Calculated properties

compound; symmetry; functional; result; lab value
hexagonal CdS; -; PET-OMAD-S (machine-learned potential); "C44 14.49 GPa; Poisson's ratio νH in the Hill approximation 0.374; polycrystalline longitudinal elastic wave velocity vl 4.121 km/s; transverse acoustic velocity vT in polycrystalline form 1.851 km/s; Debye temperature from elastic constants 213.3 K"; C44 14.89 GPa (hexagonal (6mm), single crystal), Poisson's ratio 0.38, longitudinal speed of sound 4500 m/s (hexagonal, point group 6mm, single crystal, extensional mode), transverse speed of sound 1800 m/s (hexagonal, class 6mm, piezoelectrically stiffened shear mode v4D), Debye temperature 219 K
ScInAlN3; #156; PET-MAD-S 1.6 (machine-learned potential); C44 123.5 GPa; -
TiMo3CN3; #156; PET-MAD-S 1.6 (machine-learned potential); "C44 164.8 GPa; Poisson's ratio νH in the Hill approximation 0.253"; -
NbPO5; #129; DFT-r2SCAN; "C44 41.85 GPa; Poisson's ratio νH in the Hill approximation 0.267; polycrystalline longitudinal elastic wave velocity vl 6.935 km/s; transverse acoustic velocity vT in polycrystalline form 3.911 km/s; Debye temperature from elastic constants 563.6 K"; -